Simulation summary

We ran r2SCAN+U+rVV10 on FeF6 [C2/c] and found that its closest F–F contact distance is 1.40 angstrom and its Fe–F nearest-neighbor distance is 1.71 angstrom. We ran r2SCAN+U on TaCrAlO6 [P4_2nm] and found that its Al–O nearest-neighbor distance is 1.90 angstrom, its Cr–O nearest-neighbor distance is 1.90 angstrom and its Ta–O nearest-neighbor distance is 1.95 angstrom. We ran r2SCAN on PdZnLi2F8 [Cmmm] and found that its Zn–F nearest-neighbor distance is 1.89 angstrom, its Pd–F nearest-neighbor distance is 1.91 angstrom and its Li–F nearest-neighbor distance is 1.94 angstrom. When Co4Hf3P4 [Immm] is calculated with r2SCAN, the Co–P nearest-neighbor distance is 2.21 angstrom and the Hf–P nearest-neighbor distance is 2.63 angstrom. We ran r2SCAN+U+rVV10 on C3H7MnNO7 [P2_12_12_1] and found that its H–O nearest-neighbor distance is 1.00 angstrom, its N–H nearest-neighbor distance is 1.04 angstrom, its H–C nearest-neighbor distance is 1.10 angstrom, its C–O nearest-neighbor distance is 1.25 angstrom and its Mn–O nearest-neighbor distance is 2.13 angstrom. When GaYGe [I4_1md] is calculated with r2SCAN, the Ga–Ge nearest-neighbor distance is 2.37 angstrom and the Y–Ga nearest-neighbor distance is 3.16 angstrom. When Y6C3Te2 [C2/m] is calculated with r2SCAN, the Y–C nearest-neighbor distance is 2.49 angstrom and the Y–Te nearest-neighbor distance is 3.11 angstrom. We ran r2SCAN on Zn3Rh2Ni2 [C2/m] and found that its closest Ni–Ni contact distance is 2.45 angstrom, its Ni–Zn nearest-neighbor distance is 2.48 angstrom, its Ni–Rh nearest-neighbor distance is 2.51 angstrom and its Rh–Zn nearest-neighbor distance is 2.55 angstrom. When Fe4YSi [Cmmm] is calculated with r2SCAN, the closest Fe–Fe contact distance is 2.46 angstrom, the Fe–Si nearest-neighbor distance is 2.48 angstrom and the Y–Fe nearest-neighbor distance is 2.88 angstrom. When Ga2Pd2CaSr [P-3m1] is calculated with r2SCAN, the Pd–Ga nearest-neighbor distance is 2.52 angstrom, the Ca–Pd nearest-neighbor distance is 3.14 angstrom and the Sr–Ga nearest-neighbor distance is 3.38 angstrom. When AuLa3SiSe7 [P6_3] is calculated with r2SCAN+rVV10, the Si–Se nearest-neighbor distance is 2.25 angstrom, the Au–Se nearest-neighbor distance is 2.53 angstrom and the La–Se nearest-neighbor distance is 3.03 angstrom. When MoPt2GeSi2 [Pmc21] is calculated with r2SCAN, the Pt–Si nearest-neighbor distance is 2.39 angstrom, the Pt–Ge nearest-neighbor distance is 2.49 angstrom and the Mo–Ge nearest-neighbor distance is 2.56 angstrom. When Sn2YCsCl8 [P-1] is calculated with r2SCAN+rVV10, the Sn–Cl nearest-neighbor distance is 2.50 angstrom, the Y–Cl nearest-neighbor distance is 2.60 angstrom and the Cs–Cl nearest-neighbor distance is 3.35 angstrom. We ran r2SCAN on V2TiNa2S6 [C2/m] and found that its V–S nearest-neighbor distance is 2.37 angstrom, its Ti–S nearest-neighbor distance is 2.42 angstrom and its Na–S nearest-neighbor distance is 2.81 angstrom. We ran r2SCAN+U on Cs2Cu3VF12 [Cm] and found that its V–F nearest-neighbor distance is 1.84 angstrom, its Cu–F nearest-neighbor distance is 1.90 angstrom and its Cs–F nearest-neighbor distance is 3.07 angstrom. When ErSi2 [Cmcm] is calculated with r2SCAN, the closest Si–Si contact distance is 2.33 angstrom and the Er–Si nearest-neighbor distance is 2.88 angstrom.